First-principles data

crystal	space group	case	functional	remark	net magnetic moment μ [μ_B/atom]
BiNPr2	P4/nmm	-	HSE06	-	1.00
Fr2NaFeCl6	Fm-3m	(110) surface, 7.3 Å film	r2SCAN+rVV10	-	0.50
I6MnRb2	Fm-3m	-	mTASK	-	0.33
CrTiHfN3	P3m1	(11-20) surface, 7.7 Å film	HSE03	not the ground state; doubtful: the cells may be in different spin or electronic states, so their differences needn't come from the stated change	0.54
HoSF	P4/nmm	-	PBEsol+SOC	-	1.28
Fe2Ga2S5	P-3m1	sheet, 1 layer	rVV10	not the ground state	0.80
Cr2PdTe6	P-31m	-	r2SCAN+rVV10	-	0.59
RuCoGa2	Fm-3m	(110) surface, 6.2 Å film	HSE12s	doubtful	0.40
Co2Cu6Ni5Pt3	P1	-	HSE06	-	0.63
Co4Ga3Ta	I4/mmm	(100) surface plane, 6.1-Å-thick slab	r2SCAN+rVV10	-	0.34
Zr2CrN3	Immm	(010) surface, 4.5 Å film	r2SCAN	-	0.58
Cl6Li2Os	R-3	-	LDA	-	0.22
NiPd5	P4/mmm	(101) surface plane, 5.3-Å-thick slab	HSE06	-	0.50
Pd10TaV	C2/m	-	BEEF-vdW	-	0.13
Co2Al3	I4/mmm	-	HSE06	-	0.25
PtNi2	I41/amd	(001) surface, 22.0 Å film	HSE06	-	0.80
Mg2NiO2S2	Cmmm	-	LDA	-	0.06
CeGeTi	I4/mmm	-	WC	-	0.34
Mn3Ta2Ti	P4/mmm	-	PBEsol	-	0.05
barium manganese fluoride (BaMnF4)	Cmc2_1	(010) surface plane, 15.1-Å-thick slab	LDA+U	not the ground state	0.83
Cu2FeSe4Si	Fmm2	-	HSE06	not the ground state	0.50
CrHf3N4Ti	Cm	-	PBEsol	-	0.03
AlCrN2Ti4	P-6m2	(11-20) surface plane, 4.4-Å-thick slab	r2SCAN	-	0.30
PtS6SnV	Cm	two-dimensional (2D) nanosheet, 1L	r2SCAN+D3(BJ)	-	0.11
Br5NiRb2	I4mm	-	r2SCAN+rVV10	-	0.12
ScFeCo2Sb2	Pmn21	(100) surface, 8.3 Å film	BEEF-vdW	-	0.48
MnNi5	-	thin film exposing the (10-10) face, approximately 7 Å in thickness, {11-20}-oriented with respect to the parent hexagonal axes	HSE06	-	1.33
Li2N2U	P-3m1	(11-20) surface plane, 6.9-Å-thick slab	r2SCAN	-	0.40
Au8FeMnZn6	I4/mmm	-	PBEsol	-	0.41
CoIr4Ru4	-	thin film exposing the (100) face, ≈8-Å-thick layer with the outermost Ir substituted by Pt, indices in the ordered crystal's lattice basis	HSE06	-	0.36
C2Co3FeMn2Sc2	Fmmm	-	PBEsol	-	0.45
americium(III) chloride (AmCl3)	P6_3/m	(0001) surface plane, 4.1-Å-thick slab	HSE06+SOC	-	1.35